Calculated properties

Task: estimate the HSEsol result for a sheet of Mo3VSe7Te (Cm) (1 layer).
Answer: density of states N(E) averaged over approximately E_F ± 0.2 eV 0.413 states/eV per atom

Q: What does DFT (PBEsol) give for the V(Ni)^0 defect in Sr2NiCu (R3m, #160) (28-atom supercell, elemental reference states)?
A: The defect formation enthalpy ΔH_f is 0.40 eV.

Q: What does AM05 give for the Ge(Bi) defect in Na3Bi (P-3c1, #165) (sublattice concentration 1/6)?
A: The total spin magnetic moment of the cell is 1.004 Bohr magnetons.

Task: estimate the DFT (PBEsol) result for the W(Ca) defect in cubic CaSiO3 perovskite (sublattice concentration 1/8).
Answer: total spin magnetic moment of the cell 4 Bohr magnetons and maximum atom-resolved spin moment 2.841 Bohr magnetons

Q: What does hybrid DFT (HSE06) give for the (100) surface of BeHgS2 (Pna21) (16.0 Å film)?
A: The average nearest-neighbour interatomic distance is 2.181 Å, the height difference between the highest and lowest nuclei in the film is 14.50 Å and the shortest interatomic contact is 1.984 Å.

Q: What does r2SCANh give for the C(i)^0 defect in Si4CGe3 (C2, #5) (supercell of 64 atoms) (remark: doubtful)?
A: The calculated largest energy gap near the Fermi level is 0.804 eV and the calculated energy gap between occupied and unoccupied states is 0.804 eV.

Task: estimate the vdW-DF-cx result for Ba3CaPd2O6 (C2).
Answer: mixing enthalpy with respect to Immm Ba2PdO3 and Immm Ca2PdO3 26.09 meV atom⁻¹

Task: estimate the MACE-MPA-0 (machine-learned potential) result for Sr2NbO4 (I4/mmm, #139).
Answer: C44 41.12 GPa, ν_VRH 0.311, longitudinal wave speed c_L in a polycrystal 5.947 km s⁻¹, speed of sound (shear waves, polycrystal) 3.115 km s⁻¹ and elastic Debye temperature θ_D 420.6 K

Task: estimate the DFT (PBEsol) result for CoPd3Ni3 (Imm2, #44).
Answer: lattice parameter a 2.627 Å, cell length b 3.548 Å, cell parameter along the c axis 18.55 Å, crystallographic density D_x 10.65 g/cm3, average nearest-neighbour interatomic distance 2.487 Å and mean bond length at the Pd site for 12-fold coordination 2.636 Å

Task: estimate the DFT (PBEsol) result for Ba2LaAu (P4mm, #99).
Answer: mean atomic volume 39.2 Å³ per atom

Q: What does HISS give for CaNi3Cu2 (P6/mmm, #191)?
A: The density of states N(E) averaged over approximately E_F ± 0.4 eV is 0.358 states/eV per atom.

Task: estimate the r2SCAN+SOC result for the Au(Ag) defect (site 2 of 5) in AgCu (P4mm, #99) (sublattice concentration 1/20) (remark: doubtful: it includes the strain energy of another functional's geometry).
Answer: ΔE_sub -0.35 eV